Computed values

compound, space group, system, theory, remark, result
tantalum monophosphide, I4_1md, +1.5% isotropic strain within the (100) plane, vdW-DF-cx, -, "energy relative to the unstrained cell 6.887 meV/atom; mean in-plane stress, positive in tension 4.736 GPa"
Nb5Ag2, I4/mmm, "(110) biaxial strain, ε∥ = +2.4%, ε⊥ = 0", PET-OMat-S (machine-learned potential), -, "energy relative to the unstrained cell 17.59 meV/atom; mean in-plane stress, positive in tension 6.043 GPa"
Y3Ru2Zn4, C2/m, +3% isotropic strain within the (001) plane, PET-OMat-S (machine-learned potential), -, "energy relative to the unstrained cell 12.83 meV/atom; mean in-plane stress, positive in tension 3.445 GPa"
NaAg2AlCl6, R3, "(10-10) biaxial strain, ε∥ = +2.4%, ε⊥ = 0", r2SCAN, doubtful, energy relative to the unstrained cell 4.635 meV/atom
InSc4N5, I4/m, +0.75% isotropic strain within the (001) plane, PET-OMat-S (machine-learned potential), -, "energy relative to the unstrained cell 1.469 meV/atom; mean in-plane stress, positive in tension 2.617 GPa"
ScGa2AlN4, Pm, "+2.25% shear, axes [100] and [010]", PBEsol, -, energy relative to the unstrained cell 1.436 meV/atom; shear stress 1.720 GPa
IrPtGe2Si2, R-3m, +2.4% isotropic strain within the (0001) plane, r2SCAN, doubtful, energy relative to the unstrained cell 10.30 meV/atom
W4Mo3, I4/mmm, uniaxial [110] strain of +1%, EAM (force field), -, "energy relative to the unstrained cell 1.782 meV/atom; uniaxial stress, positive in tension 3.609 GPa"